When Cl at the O position in α-GaAsO₄ (site 6c at 0.1 0.7 0.79) is calculated with HSE, the E(+/−) - E_VBM is 4.15 eV and the E_CBM - E(+/−) is 1.26 eV.

We ran r²SCAN with HSE06 band edges on Tb at the Ba position in trigonal BaSi₄O₉ (P321) (remark: 4f levels left out) and found that its E(+/0) - E_VBM is 4.68 eV and its E_CBM - E(+/0) is 1.77 eV.

We ran r²SCAN with HSE06 band edges on Si at the vanadium position in beta-Mg₂V₂O₇ (site 2i at 0.36 0.29 0.86) and found that its E(0/−) - E_VBM is 1.76 eV and its E_CBM - E(0/−) is 2.56 eV.

When O at the S position in r-BS is calculated with HSE, the E(0/−) - E_VBM is 2.42 eV and the E_CBM - E(0/−) is 0.54 eV.

We ran HSE on F at the O position in hexagonal Ba₃(BO₃)As (P6₃/mmc) and found that its E(+/−) - E_VBM is 2.04 eV and its E_CBM - E(+/−) is 0.26 eV.

We ran r²SCAN with HSE06 band edges on a Ga-on-Cu antisite defect in monoclinic Cu₂Ga₂SeS₃ (C2) (remark: further charges may be stable) and found that its E(2+/0) - E_VBM is 1.30 eV and its E_CBM - E(2+/0) is 0.63 eV.

When As at the S position in orthorhombic Th₂S₅ (Pbcn) (site 8d at 0.1 0.4 0.15) is calculated with DD-RSH-CAM (remark: further charges may be stable), the E(3+/0) - E_VBM is 0.53 eV, the E_CBM - E(3+/0) is 2.27 eV, the E(0/−) - E_VBM is 0.68 eV and the E_CBM - E(0/−) is 2.12 eV.

We ran HSE on In on Cd's site in Cd2SnSiAs4 (I-4) (site 2a at 0 0 0) and found that its E(+/0) - E_VBM is 0.91 eV and its E_CBM - E(+/0) is 0.00 eV.